Computed values

gas-phase ligand exchange between W(CH₃)₃Br₂ and Al(CH₃)₃ to form W(CH₃)₄Br and Al(CH₃)₂Br by ωB97X-D3(BJ) → W-C distance (new bond in the first product) 2.13 Å, W-C Mayer bond order (new bond in the first product) 1.06, Hirshfeld charge on the W in the first product 0.52 e, Al-Br distance (new bond in the second product) 2.27 Å, Al-Br Mayer bond order (new bond in the second product) 1.12, Hirshfeld charge on the Al in the second product 0.55 e
gaseous PtH(CH3)2(OH)(CO) by ωB97X-D3(BJ) (remark: a species has a lower, rearranged form) → dipole moment 2.46 D
clean Rh(111), band of the rock of CH3 bonded to two Rh (2 modes per cell) at the reacting site after the step OMe* → O* + CH3* (earlier: OMe is adsorbed alone), lateral cell size 1.0 nm² by r²SCAN+rVV10 (remark: such values missed their lab check in r2SCAN+rVV10; the product may have lower forms) → harmonic wavenumber (intensity-weighted mean) 655 cm-1, harmonic wavenumber with D in place of H 482 cm-1
monoclinic hafnia, Zr(Hf)–Cuᵢ complex, charge +2, spin 1/2, about C1 symmetry, nucleus: Cu with 4 O at 1.90 to 1.91 Å and 2 Hf at 2.55 Å, part of the defect and with the most spin by HSE06 hybrid DFT (remark: transition-metal guests' couplings missed their lab check; the orbital term is left out, and may be large) → axial ⁶³Cu hyperfine coupling b (A∥ = a + 2b) -258 MHz